First-principles data

VTeSe in No. 164, constrained to the SnTeSe lattice by DFT-HSE06 -> magnetic moment 0.46 μB per atom
Mn2CrI6 in No. 12, +1% biaxial strain parallel to (001) by DFT-HSE06 -> magnetic moment 1.56 μB per atom
Ta2WVTe8 in P3m1, -1.6% biaxial strain in the (0001) plane by r2SCAN+rVV10 (remark: doubtful) -> magnetic moment 0.08 μB per atom
CeNbO4 in C2/c by SOGGA -> magnetic moment 0.17 μB per atom